Simulation summary

According to transition-state theory on ωB97M-V//r2SCAN+rVV10, the reaction N-H* + SiH2I2 → N-SiH2I* + HI on amorphous Si3N4 with 4.3 NH2 and 4.3 NH per nm² (1.16 nm² cell, gas at 10 Pa) (remark: not checked against measurements; its edge-sharing tetrahedra may be unusually reactive; one patch of a glass that a learned potential made; the adsorbed by-product has given its proton to another atom; the slab has a lower form) has a k_B T² d ln k_des/dT for the gaseous product at 250 °C of 0.94 eV and a decadic logarithm of the rate constant for release of the gaseous product from the surface in s⁻¹ at 250 °C of 7.0.

According to transition-state theory on ωB97M-V//r2SCAN+rVV10, the reaction O-H* + Ru(EtCp)2 → O-Ru(EtCp)* + EtCpH (Ru(EtCp)2 = bis(ethylcyclopentadienyl)ruthenium) at a full inhibitor layer of acetic acid (bound by AcOH + OH* → C2H3O2* + H2O; 3.9 per nm²), less one molecule per cell, on amorphous Ta2O5 film surface with an areal OH density of 4.7/nm² (1.27 nm² cell, gas at 10 Pa) (remark: not checked against measurements; one patch of a glass that a learned potential made; other bonds change too; the slab has a lower form; with estimated vibrations) has a k_B T² d ln k_des/dT for the gaseous product at 250 °C of 1.09 eV and a decadic logarithm of the rate constant for release of the gaseous product from the surface in s⁻¹ at 250 °C of 9.2.

At the transition-state theory on optB88-vdW//r2SCAN+rVV10 level, the reaction O-H* + Si2Cl6 → O-Si(SiCl3)Cl2* + HCl on amorphous SiO2 film surface with an areal OH density of 4.1/nm² (1.45 nm² cell, gas at 10 Pa) (remark: not checked against measurements; one patch of a glass that a learned potential made; the slab has a lower form) shows a k_B T² d ln k_des/dT for the gaseous product at 250 °C of 0.33 eV and a decadic logarithm of the rate constant for release of the gaseous product from the surface in s⁻¹ at 250 °C of 11.9.

According to transition-state theory on HSE06-D3(BJ)//r2SCAN+rVV10, the reaction O-H* + Hf(MeCp)2Me(OMe) → O-Hf(MeCp)2Me* + MeOH (Hf(MeCp)2Me(OMe) = methoxo(methyl)bis(methylcyclopentadienyl)hafnium) at a full inhibitor layer of bis(dimethylamino)dimethylsilane (bound by SiMe2(NMe2)2 + H* → SiC4H12N* + C2H7N; 1.7 per nm²) on amorphous HfO2 film surface with an areal OH density of 6.7/nm² (1.19 nm² cell, gas at 10 Pa) (remark: not checked against measurements; a product has no bond to the surface, and might desorb; a surface atom is drawn up, over an unknown barrier; one patch of a glass that a learned potential made; with estimated vibrations) has a k_B T² d ln k_des/dT for the gaseous product at 250 °C of 0.87 eV and a decadic logarithm of the rate constant for release of the gaseous product from the surface in s⁻¹ at 250 °C of 7.3.

At the transition-state theory on r2SCAN+rVV10 level, the reaction C2H3O2* + H2O → AcOH + OH* at a full inhibitor layer of acetic acid (bound by AcOH + OH* → C2H3O2* + H2O; 3.4 per nm²) on W native oxide, modeled as a-WO3 with 4.1 OH/nm² (1.46 nm² cell, gas at 10 Pa) (remark: this method missed its lab check on layers' densities and losses; one patch of a glass that a learned potential made; other bonds change too) shows a k_B T² d ln k_des/dT for the gaseous product at 250 °C of 0.44 eV, a base-10 logarithm of the Arrhenius A factor for release of the gaseous product from the surface, in s⁻¹, at 250 °C of 16.2 and a decadic logarithm of the rate constant for release of the gaseous product from the surface in s⁻¹ at 250 °C of 12.0.

At the transition-state theory on r2SCAN+rVV10 level, the reaction Ru(EtCp)2 → C14H17Ru* + H* (by C-H scission, and then H2O leaves to the gas; Ru(EtCp)2 = bis(ethylcyclopentadienyl)ruthenium) at a full inhibitor layer of acetylacetone (enol) (bound by Hacac + OH* → C5H7O2* + H2O; 2.8 per nm²), less one molecule per cell, on wurtzite CoO(0001) with 5.7 bridging OH per nm² (a model of native cobalt oxide) (1.40 nm² cell, gas at 10 Pa) (remark: not checked against measurements; with estimated vibrations) shows a k_B T² d ln k_des/dT for the gaseous product at 250 °C of 0.88 eV, a base-10 logarithm of the Arrhenius A factor for release of the gaseous product from the surface, in s⁻¹, at 250 °C of 17.1 and a decadic logarithm of the rate constant for release of the gaseous product from the surface in s⁻¹ at 250 °C of 8.7.

According to transition-state theory on optB88-vdW//r2SCAN+rVV10, the reaction [CH3O]* + Ru(tmm)(CO)3 → [CH3O]Ru(tmm)(CO)2* + CO (Ru(tmm)(CO)3 = tricarbonyl(trimethylenemethane)ruthenium) at a full inhibitor layer of trimethoxy(propyl)silane (bound by Si(nPr)(OMe)3 → SiC5H13O2* + CH3O*; 1.7 per nm²), less one molecule per cell, on clean TiN(100) surface (1.78 nm² cell, gas at 10 Pa) (remark: not checked against measurements; with estimated vibrations) has a k_B T² d ln k_des/dT for the gaseous product at 250 °C of 0.34 eV and a decadic logarithm of the rate constant for release of the gaseous product from the surface in s⁻¹ at 250 °C of 12.5.

According to transition-state theory on ωB97M-V//r2SCAN+rVV10, the reaction C2H3O2* + H2 → AcOH + H* at a full inhibitor layer of acetic acid (bound by AcOH + OH* → C2H3O2* + H2O; 4.5 per nm²) on hydroxylated m-ZrO2(-111) with 4.5 × 10¹⁴ bridging OH/cm² (1.33 nm² cell, gas at 10 Pa) (remark: r2SCAN+rVV10 missed its lab check on layers' densities and losses; with estimated vibrations) has a k_B T² d ln k_des/dT for the gaseous product at 250 °C of 1.30 eV and a decadic logarithm of the rate constant for release of the gaseous product from the surface in s⁻¹ at 250 °C of 5.2.

According to transition-state theory on rev-vdW-DF2//r2SCAN+rVV10, the reaction [C5H7O2]* + Mo(C6H6)2 → [C5H7O2]Mo(C6H6)* + C6H6 at a full inhibitor layer of acetylacetone (enol) (bound by Hacac + OH* → C5H7O2* + H2O; 3.6 per nm²), less one molecule per cell, on amorphous Al2O3 with 7.2 OH per nm² (1.11 nm² cell, gas at 10 Pa) (remark: not checked against measurements; one patch of a glass that a learned potential made; the slab has a lower form; with estimated vibrations) has a k_B T² d ln k_des/dT for the gaseous product at 250 °C of 0.28 eV and a decadic logarithm of the rate constant for release of the gaseous product from the surface in s⁻¹ at 250 °C of 12.7.

At the transition-state theory on r2SCAN+rVV10 level, the reaction OH* + Hacac → acac* + H2O (Hacac = acetylacetone (enol)) on amorphous TiO2 with 4.1 OH per nm² (1.46 nm² cell, gas at 10 Pa) (remark: not checked against measurements; one patch of a glass that a learned potential made; with estimated vibrations) shows a k_B T² d ln k_des/dT for the gaseous product at 250 °C of 1.15 eV, a base-10 logarithm of the Arrhenius A factor for release of the gaseous product from the surface, in s⁻¹, at 250 °C of 16.3 and a decadic logarithm of the rate constant for release of the gaseous product from the surface in s⁻¹ at 250 °C of 5.3.

According to transition-state theory on r2SCAN+rVV10, the reaction OH* + AcOH → OAc* + H2O (AcOH = acetic acid) on disordered RuO2 layer on Ru(0001), with 3.8 OH per nm² (a model of ruthenium's native oxide) (1.57 nm² cell, gas at 10 Pa) (remark: not checked against measurements; an upper limit; one patch of a glass that a learned potential made; the path is probably at a poor site) has a k_B T² d ln k_des/dT for the gaseous product at 250 °C of 0.78 eV, a base-10 logarithm of the Arrhenius A factor for release of the gaseous product from the surface, in s⁻¹, at 250 °C of 16.5 and a decadic logarithm of the rate constant for release of the gaseous product from the surface in s⁻¹ at 250 °C of 9.0.

At the transition-state theory on r2SCAN+rVV10 level, the reaction Ru(dmbd)(CO)3 → Ru(dmbd)(CO)2* + CO (Ru(dmbd)(CO)3 = tricarbonyl(2,3-dimethylbutadiene)ruthenium) on H/Si(100)-(2×1) at one H per dimer atom (1.18 nm² cell, gas at 10 Pa) (remark: not checked against measurements; with estimated vibrations) shows a k_B T² d ln k_des/dT for the gaseous product at 250 °C of 0.13 eV, a base-10 logarithm of the Arrhenius A factor for release of the gaseous product from the surface, in s⁻¹, at 250 °C of 12.3 and a decadic logarithm of the rate constant for release of the gaseous product from the surface in s⁻¹ at 250 °C of 11.1.